## orthorhombic Li$_2$FePd$_3$ (space group No. 65)
r2SCAN results
theoretical density: 8.08 g/cc
energy relative to competing phases: -1 meV atom⁻¹
cohesive energy (E$_{coh}$): 3.69 eV atom⁻¹
electronic DOS g(E$_F$): 0.30 per eV per atom

## monoclinic PbLaSe$_3$ (space group No. 14), (11$\bar{3}$) facet
r2SCAN+rVV10 results
remark: perhaps lowered by a distortion
surface energy σ: 0.23 J/m²